| compound | symmetry | method | unscreened plasma frequency [eV] | Fermi velocity v_F (rms) [×10⁵ m/s] | ρλ [×10⁻¹⁶ Ω m²] | smallest intraband plasma frequency [eV] | largest principal value of ω_p [eV] | ρλ along the most favorable axis [×10⁻¹⁶ Ω m²] |
|---|---|---|---|---|---|---|---|---|
| Nd₃MnBi₅ | P6₃/mcm | r2SCAN+rVV10 | 3.31 | 5.78 | 30.9 | 2.22 | 4.80 | 17.0 |
| BaAu2P | I-4m2 | r2SCAN+rVV10 | 3.32 | 4.92 | 23.3 | 2.77 | 4.20 | 17.2 |